Simulation summary

Crystal  Symmetry  System  Theory  Hole effective mass mh* harmonically averaged over directions [m_e]
ZnSn3O4  P4mm  at p = 1.5 GPa  rVV10  0.987